As2 Ga1 In3 Sb2 in Pmm2, biaxially strained by +3% in the (001) plane, cell otherwise fixed | GAM | energy relative to the unstrained structure: 13.85 meV per atom | average in-plane stress (tensile positive): 2.153 GPa
Co1 Pt2 in I4/mmm, under biaxial strain of +1% in the (001) plane | MACE-MPA-0 (machine-learned potential) | energy relative to the unstrained structure: 2.837 meV per atom | average in-plane stress (tensile positive): 3.084 GPa
Ir1 Ru1 in P-3m1, under biaxial strain of -1% in the (0001) plane | MACE-MPA-0 (machine-learned potential) | energy relative to the unstrained structure: 7.481 meV per atom | average in-plane stress (tensile positive): -8.700 GPa
Ir2 Np1 Si2 in P4/nmm, ε_[001] = +0.75%, uniaxial | PET-OMat-S (machine-learned potential) (remark: not the ground state) | energy relative to the unstrained structure: 0.565 meV per atom | uniaxial stress (tension positive): 1.403 GPa
N4 Nb2 Ta1 V1 in Pmm2, under biaxial strain of +3% in the (001) plane | r2SCAN+rVV10 | energy relative to the unstrained structure: 41.87 meV per atom | average in-plane stress (tensile positive): 20.90 GPa
La2 Na1 O6 Ta1 in P2_1/c, +4.5% [010]/[001] shear strain | PBEsol | energy relative to the unstrained structure: 5.568 meV per atom | σ_shear: 2.883 GPa
B1 Mn2 in I4/mcm, ε_[100] = +3%, uniaxial | PET-OMAD-S (machine-learned potential) | energy relative to the unstrained structure: 9.061 meV per atom | uniaxial stress (tension positive): 11.30 GPa
Os1 Ru3 Se4 Te4 in C2/m, +1.5% axial strain along [100] at fixed cross-section | r²SCAN | energy relative to the unstrained structure: 2.543 meV per atom | uniaxial stress (tension positive): 2.663 GPa
Co2 Fe1 Mn1 Ni4 in Pmm2, under biaxial strain of -4.5% in the (001) plane | MEAM (force field) | energy relative to the unstrained structure: 42.60 meV per atom | average in-plane stress (tensile positive): -14.45 GPa
Ca1 La2 O6 Rh1 in R-3, under biaxial strain of -0.75% in the (0001) plane | PET-OMat-S (machine-learned potential) | energy relative to the unstrained structure: 1.171 meV per atom | average in-plane stress (tensile positive): -1.792 GPa
Hf1 S6 Se2 Sn3 in P3m1, biaxially strained by +3% in the (10-10) plane, cell otherwise fixed | r2SCAN+D3(BJ) | energy relative to the unstrained structure: 10.64 meV per atom | average in-plane stress (tensile positive): 2.284 GPa
Ge1 Li4 S6 Si1 in Cm, under biaxial strain of +1.5% in the (001) plane | vdW-DF-cx | energy relative to the unstrained structure: 1.899 meV per atom | average in-plane stress (tensile positive): 0.989 GPa
Si4 Ta1 Ti1 in P2/c, under biaxial strain of +1.5% in the (100) plane | PET-OMat-S (machine-learned potential) | energy relative to the unstrained structure: 6.804 meV per atom | average in-plane stress (tensile positive): 4.910 GPa
ordered TaW0.8Mo0.2 in P4/mmm, ε_[110] = -1.5%, uniaxial | EAM (force field) | energy relative to the unstrained structure: 3.234 meV per atom | uniaxial stress (tension positive): -4.088 GPa
Lu2 O3 in Cmcm, under biaxial strain of -3% in the (010) plane | PET-MAD-S 1.6+D3(BJ) (machine-learned potential) | energy relative to the unstrained structure: 22.82 meV per atom | average in-plane stress (tensile positive): -10.42 GPa
Al1 Mn3 Ta2 in Cmmm, under biaxial strain of -1.2% in the (001) plane | MACE-MPA-0 (machine-learned potential) | energy relative to the unstrained structure: 4.689 meV per atom | average in-plane stress (tensile positive): -4.548 GPa